Simulation summary

crystal, space group, method, largest atomic moment [μB], magnetisation [T], lead of parallel spins over the best other order [meV per magnetic atom]
Cr2Se2IBr, "Ama2, no. 40", r2SCAN+rVV10, 2.96, 0.47, 4